First-principles data

Compound; Case; Method; Remark; Result
baddeleyite (ZrO2); Ge_Zr–F_i complex, charge 0, spin 1/2, about C1 symmetry, nucleus: Ge with 4 O at 1.80 to 1.83 Å, part of the defect, 3.57 Å from the atom with the most spin; DD-PBE0 on HSE06 geometries; "a lower, rearranged state exists; the isotropic part lacks core polarization"; "isotropic ⁷³Ge hyperfine constant 0.13 MHz; ⁷³Ge dipolar hyperfine constant T (A∥ = a_iso + 2T) -0.04 MHz"
wurtzite GaN; W_Ga defect, charge +2, spin 1/2, about Cs symmetry, nucleus: W with 4 N at 1.91 to 1.94 Å, part of the defect and with the most spin; PBEsol on HSE06 geometries; -; atomic spin population (Voronoi partitioning) 0.630 electrons